Si(100)-2×1 surface with one NH$_{2}$ and one H per dimer and all NH$_{2}$ groups aligned on one side of the row, reaction N-H* + AlMe2(OiPr) → N-AlMe(OiPr)* + CH4 (first ligand exchange), cell area 1.18 nm² by r²SCAN+rVV10 (remark: its k-points omit Γ, so the gap may be too wide) → highest occupied level of the slab (before the step, relative to vacuum) -4.54 eV, lowest unoccupied level of the slab (before the step, relative to vacuum) -3.02 eV, highest occupied level of the slab (after the step, with any gaseous product gone, relative to vacuum) -4.13 eV
α-cristobalite SiO$_{2}$(101) surface with 4.9 single silanol groups/nm², reaction O-SiH2I* + NH2 → O-SiHI* + NH3 (hydrogen abstraction by a radical; following O-H* + SiH2I2 → O-SiH2I* + HI; the grafted Si is bonded to one O of the surface), cell area 1.63 nm² by r²SCAN+rVV10 → highest occupied level of the slab (before the step, relative to vacuum) -7.12 eV, lowest unoccupied level of the slab (before the step, relative to vacuum) -1.46 eV, change in the cell's outward dipole (at the transition state, from the surface before the step) 0.26 e Å